Calculated properties

gaseous RuOF, 10 Pa in 100 Pa N2 by unimolecular rate theory on PBE0-D3(BJ) (remark: the same calculation in ωB97M-V missed its lab check on main-group rates; the fastest channel needs a change of spin, so may be far slower; a ground state's spin is unsure; spin-orbit coupling is treated only roughly) => log10 of an upper bound on the summed rates of all one-step unimolecular decomposition channels in s⁻¹ at 100 °C -50.1, log10 of an upper bound on the summed rates of all one-step unimolecular decomposition channels in s⁻¹ at 200 °C -37.5, log10 of an upper bound on the summed rates of all one-step unimolecular decomposition channels in s⁻¹ at 300 °C -29.4, log10 of an upper bound on the summed rates of all one-step unimolecular decomposition channels in s⁻¹ at 400 °C -23.6
gas-phase reaction Al(C2H5)2(dmap) → Al(CH3NCH2CH(CH3)O)(C2H5)2 + CH3, dmap: 1-dimethylamino-2-propoxide by a collision-limit estimate on r²SCAN-D4//PBE0-D3(BJ) with Lindemann falloff (remark: not checked against measurements) => log10 of the upper limit to the rate constant in s⁻¹ at 300 °C in 100 Pa of N2 -5.0
amorphous Ta2O5 surface bearing 4.7 OH groups per nm², reaction O-[C3H9Si]* + Hf(NMe2)4 → O-Hf(NMe2)3* + [C3H9Si]NMe2 (Hf(NMe2)4 = tetrakis(dimethylamido)hafnium) at a full inhibitor layer of (dimethylamino)trimethylsilane (bound by SiMe3(NMe2) + H* → SiC3H9* + C2H7N; 3.9 per nm²), less one molecule per cell,, surface cell area 1.27 nm² by ωB97M-V//r²SCAN+rVV10 (remark: not checked against measurements; one patch of a glass that a learned potential made; the slab has a lower form) => energy of the adsorbed products relative to the separated reactants -0.38 eV, ΔEr for non-interacting reactants going to non-interacting products -0.49 eV
low-density non-crystalline InGaZnO4 (mass density 4.75 g/cm³), 24 Ga atoms, melt-quench model no. 2, without defects by DFT-r2SCAN (remark: not checked against measurements; a learned potential made the glass) => standard deviation of the initial-state Ga 1s core-level shift across atoms 0.29 eV, most negative deviation of the initial-state gallium 1s binding energy from its mean -0.54 eV, highest Ga 1s binding energy shift from the atoms' average in the initial-state approximation 0.66 eV
interstitial O2 in amorphous InGaZnO_x (In:Ga:Zn = 5:1:6), at the edge of a void, settling at charge 0 as a triplet O2 molecule attached by a 2.27 Å O–Zn bond, the remaining O having zero metal coordination by DFT-r2SCAN (remark: a learned potential made the glass; not checked against measurements, and a related check on crystals missed; one site in one model) => Ec − ε(0/-2) 0.28 eV, Ec − ε(0/-1) 0.43 eV, Ec − ε(-1/-2) 0.14 eV
AlHBr2* → AlHBr* + Br* on the Al-terminated Al3Ta(110) surface by optB88-vdW//rev-vdW-DF2 (remark: this method puts whole depositions too far uphill) => energy change of the surface reaction, each species adsorbed on its own 0.54 eV
the gas-phase reaction Hf(CH3O)(MeCp)2(CH3) + C6H5OH → Hf(OC6H5)(MeCp)2(CH3) + CH3OH, second reactant: a molecular model of a phenolic hydroxyl; surface modeled: an oxidised carbon mask, or a resist by transition-state theory with Eckart tunneling on r²SCAN-D4//ωB97X-D3(BJ) (remark: not checked against measurements; overstated, as the saddle lies below the reactants) => log10 rate constant (cm3 molecule-1 s-1, 100 °C, high-P limit) -16.0, log10 rate constant (cm3 molecule-1 s-1, 200 °C, high-P limit) -16.2, log10 rate constant (cm3 molecule-1 s-1, 300 °C, high-P limit) -16.4, log10 rate constant (cm3 molecule-1 s-1, 400 °C, high-P limit) -16.4
N on O's site in amorphous Ga-Zn oxide (Ga:Zn = 1:5), at an O site originally bonded to Zn at 1.90 Å, Zn at 1.95 Å, Zn at 1.99 Å, Zn at 2.06 Å by DFT-r2SCAN (remark: a learned potential made the glass; not checked against measurements, and a related check on crystals missed; a single hole may be bound too weakly; one site in one model) => Ec − ε(0/-1) 0.60 eV, acceptor ionization energy (0/-1) 0.70 eV